First-principles data

A C atom (in C6H17HfN2O; bonded to 3 H and N; 3.1 Å above the adsorbate-free surface's top heavy atom) of the adsorbed product of the step O-Hf(NEtMe)3* + H2O → O-Hf(NEtMe)2(OH)* + HNEtMe (earlier: Hf(NEtMe)4 binds at O-H and loses NEtMe as HNEtMe) on α-cristobalite SiO2(101) with 4.9 Q³ silanols/nm² (0.61 nm⁻² coverage) was studied in r2SCAN+rVV10 (remark: the product may have lower forms), where its bond distance R(C–H) equals 1.10 Å and its bond distance R(C–N) equals 1.45 Å.